Computed values

interstitial-type O defect near the boundary of non-crystalline Al₂O₃ on non-crystalline InGaZn₄O₇ (7.0 Å into the amorphous InGaZn4O7 from interface 2, bonded to 1 In + 3 Zn at charge +2, bonded to 1 Ga + 2 In + 1 Zn at charge -2) was studied in r²SCAN (remark: one site in one model; shallow levels aren't counted; the defect moves or rebonds away from this site), where its thermodynamically stable charge state with EF at the valence band maximum of amorphous InGaZn₄O₇ equals 1 e and its stable defect charge for the Fermi level at the bottom of the conduction band of amorphous InGaZn₄O₇ equals -2 e.

Within TASK, O-deficient site (V_O) with added H close to the a-HfO₂/a-InGaZn₄O₇ interface (0.9 Å from interface 2 on the amorphous InGaZn₄O₇ side) (remark: one site in one model; shallow levels aren't counted; the passivant doesn't stay bonded at the defect; a nearby site is lower; a lower state of another sort isn't counted; includes a wider rearrangement of the stack) is found to have a thermodynamically stable charge state with EF at the valence band maximum of amorphous InGaZn₄O₇ of 2 e and a stable defect charge for the Fermi level at the bottom of the conduction band of amorphous InGaZn₄O₇ of 1 e.